Computed values

With r²SCAN, we obtain for rhombohedral SrZr3N4 [#166] a mean Bader effective charge QB of Sr of 1.34 e, a mean Bader effective charge QB of Zr of 2.11 e and a mean Bader effective charge QB of N of -1.92 e.